Calculated properties

At the r2SCAN level, the (0001) face of Li2Ti3Sb3 [No. 193] shows a specific surface energy of 0.5 J m-2.
At the Boltzmann equation in PET-OMat, on a structure that the potential relaxed and DFT didn't level, Gd2Si2O7 [No. 12] (temperature: 300) shows an average lattice thermal conductivity at room temperature from the Boltzmann transport equation with a machine-learned potential of 6.32 W/m·K, a κ_L along the highest-κ_L direction (BTE, MLIP, 300 K) of 8.14 W/m·K, a LTC in the most thermally resistive direction at room temperature from the phonon Boltzmann equation with MLIP force constants of 4.75 W/m·K, a ratio of κ_L along the most conductive direction to that along the least conductive at room temperature (Boltzmann transport, ML interatomic potential) of 1.71, an isotropic average of κ_l at room temperature in the absence of isotopic disorder (MLFF-based Boltzmann transport calculation) of 6.36 W/m·K and a mean frequency-normalised phonon linewidth at room temperature from MLIP-based Boltzmann transport of 2.18 %.
At the r2SCAN level, the (102) face of HgAl2SiSb4 [No. 121] shows a VBM depth below vacuum of 4.9 eV.
According to r2SCAN, LaYO2Te [I4mm] has a bulk modulus of 78 GPa.
At the HSE06 level, Tl2Hg2ZnS4 [C2/c] shows a calculated direct band gap of 1.90 eV.
At the r2SCAN level, Ni8Pd [No. 139] shows a mass per unit volume of 9.61 g/cc, a decomposition energy (negative if stable) of 23 meV per atom, a cohesive energy of 4.57 eV/atom and a total density of states (TDOS) at E_F of 1.18 per eV per atom.
According to r2SCAN, rhombohedral BaTiO3 [R3m] has a ΔH_f of -3.4 eV/atom. When BaTiO3 (P4mm) is measured, the formation enthalpy is -1659.8 kJ/mol (298 K).
According to r²SCAN+rVV10, BiSbTe3 [No. 160] has a bulk modulus of 30 GPa.
At the r2SCAN level, CsZn2P2 [No. 139] shows a G of 22 GPa and a tensile modulus of 54 GPa.
According to r2SCAN, Pb2Sb2O7 [P3121] has a bulk modulus of 131 GPa.
According to r2SCAN, ZnAl3SiN5 [No. 17] has a calculated direct band gap of 3.64 eV.
At the r2SCAN level, Cs2SrSnO3 [No. 11] shows a ΔH_f of -1.9 eV/atom.